| Formula | Symmetry | Case | Functional | Remark | Result | measured |
|---|---|---|---|---|---|---|
| tin dioxide (SnO2) | P4_2/nmc, no. 137 | - | GW (G0W0@LDA) | - | calculated electronic band gap 1.59 eV | SnO2 (phase not stated): band gap 3.5 eV (before swift heavy ion irradiation) |
| MgCuF4 | Cmmm, no. 65 | - | revTPSS | doubtful: it includes the strain energy of another functional's geometry | formation energy -2.45 eV/atom | - |
| W2IrAg | Pmm2 | at 6 GPa | LAK | - | density of states within about 0.2 eV of the Fermi energy 0.596 states/eV per atom; average Fermi velocity 4.182 10⁵ m/s | - |
| Cd2Bi | P6/mmm, no. 191 | - | DFT (r2SCAN) | - | lowest q = 0 optical phonon frequency ν_opt (minus sign if imaginary) -37.74 1/cm | - |
| ordered MnSe0.5Te0.5 | P2/m, no. 10 | -3% [001] uniaxial strain | DFT (PBE) | - | maximum local spin moment 4.034 μ_B; E_strain 7.647 meV per atom; uniaxial normal stress (compression negative) -3.644 GPa | - |
| Sn5Cd3O8 | Cm, no. 8 | (001) plane strained biaxially by +1.2% | rVV10 | - | calculated smallest direct gap 0.553 eV | - |
| GaAl5P6 | Cm, no. 8 | (100) plane strained biaxially by +1% | DFT-LDA | - | calculated electronic band gap 1.39 eV | - |
| ordered CoGe0.25Si0.75 | R3, no. 146 | at 4 GPa | GFN1-xTB (tight binding) | without LO-TO splitting | ω_max(Γ) 431 1/cm | - |
| InSb3Se3Te3 | Cm, no. 8 | lattice parameters set to BiSb3Se3Te3 values | optB88-vdW | - | calculated smallest direct gap 0.644 eV | - |
| InGaZnO4 | R3m | +1.6% biaxial strain in the (0001) plane | vdW-DF-cx | - | E_strain 4.651 meV per atom; direction-averaged in-plane stress σ_ip (positive for tension) 3.676 GPa | - |
| YGaN2 | P3m1, no. 156 | lattice parameters set to ScGaN2 values | HSEsol | - | calculated electronic band gap 2.45 eV | - |
| Ba2ZrTiO6 | Fm-3m, no. 225 | (001) plane strained biaxially by +1.5% | DFT (PBEsol) | without LO-TO splitting | ω_max(Γ) 760 1/cm | - |